DFT results

diamond cubic Si [Fd-3m], Au on Si's site next to interstitial Na, charge -1, spin 1/2, about C1 symmetry, nucleus: Si with 4 Si at 2.33 to 2.36 Å, 5.94 Å from the atom with the most spin; DD-PBE0 on HSE06 geometries (remark: the isotropic part lacks core polarization); Fermi-contact hyperfine coupling a for silicon-29 -20.3 MHz; A_dip(²⁹Si) (A∥ = A_iso + 2A_dip) -3.48 MHz
3C-SiC [F-43m], interstitial Si, 3C polytype, charge +3, spin 1/2, about C3v symmetry, nucleus: Si with 4 C at 1.82 to 1.83 Å and 6 Si at 2.38 to 2.40 Å, part of the defect and with the most spin; r2SCAN on HSE06 geometries (remark: the cell is far too small for this state; the isotropic part lacks core polarization); Fermi-contact hyperfine coupling a for silicon-29 -3.71 MHz; A_dip(²⁹Si) (A∥ = A_iso + 2A_dip) -2.58 MHz